r2SCAN+rVV10 predicts that Pt3Yb (Pm-3m) (remark: 4f levels left out) has a calculated bandgap energy of 0.0 eV. PBEsol predicts that As12Be3Ge5SiZn3 (C2) has a calculated bandgap energy of 0.6 eV. MS-B86bl gives a (010)-oriented slab of Hf3In2PdPt2Zn (approximately 13 Å in thickness, {10-10}-oriented with respect to the parent hexagonal axes) a calculated bandgap energy of 0.0 eV. r²SCAN predicts that Sc12Ir2Te3Se (P-6) has a calculated bandgap energy of 0.0 eV. r²SCAN gives Cd4HgS3Se2 (100) (Imm2) (film 8.4 angstroms in thickness) a calculated bandgap energy of 1.7 eV. HSE06 gives AgS2Y (P2/m) a calculated bandgap energy of 3.0 eV. HSE06 predicts that LiNaRaSe4Sn (I-4) has a calculated bandgap energy of 2.9 eV. r²SCAN predicts that a (110)-oriented slab of CuK2O2 (around 11 Å in thickness, indices relative to the ordered structure's axes, outermost Cu exchanged for Co) has a calculated bandgap energy of 0.3 eV.